First-principles data

An O atom (bonded to 2 Ga and 2 Zn at 1.84 to 2.37 Å) in amorphous Ga-Zn oxide (Ga:Zn = 1:2) (defect-free, quenched sample 5) was studied in HSE06 on r2SCAN geometries (remark: such values missed their lab check; a learned potential made the glass), where its NQCC C_Q for ¹⁷O equals 3.85 MHz.